Li₈SrCd₄ in I4/mmm
functional: r2SCAN
ρλ figure of merit along the worst transport axis: 17.4 ×10⁻¹⁶ Ω m²

Sc₃Pt₄ in R3̄
functional: r2SCAN
interband imaginary permittivity ε″ at 0.5 eV: 104
interband imaginary permittivity ε″ at 0.75 eV: 68
interband imaginary permittivity ε″ at 1 eV: 49
interband imaginary permittivity ε″ at 1.25 eV: 34
interband imaginary permittivity ε″ at 1.5 eV: 23
interband imaginary permittivity ε″ at 2 eV: 19

Zr2TiNi3PdAs4 in Pm
functional: r2SCAN
shear modulus μ: 60.1 GPa
modulus of elasticity: 158 GPa
Poisson's ratio: 0.31
crystallographic density Dx: 7.53 g cm⁻³
hydrostatic bulk modulus: 140 GPa
universal elastic anisotropy index: 0.15

Zr₂Fe₃Ge in P6₃/mmc
functional: r2SCAN
magnetization M: 0.76 μB/atom

K₄Ta₂S₁₁ in P1̄
functional: HSE06
calculated smallest valence-to-conduction band separation at the same k-point: 2.63 eV
calculated Eg^SOC: 2.60 eV
calculated direct gap Eg,dir with spin-orbit coupling included: 2.62 eV

Sr₁₀Fe₅WMo₄O₃₀ in P1̄
functional: r2SCAN+U
formation energy: -2.58 eV/atom

Na₂UV₂O₆ in C2/m
functional: r2SCAN+U
effective electron mass in the b direction: 0.89 m_0
me* at 8° from [101]: 21 m_0

Cs₂Sc₂Sb₂O₇ in P3̄m1, 121Sb Mössbauer spectrum
functional: r2SCAN
isomer shift (IS) at the Sb site relative to InSb: -1.01 mm/s
Sb quadrupole coupling constant: 14.52 mm/s
EFG Vzz (Sb): -33.1 ×10²¹ V/m²
Sb quadrupolar asymmetry parameter ηQ: 0.00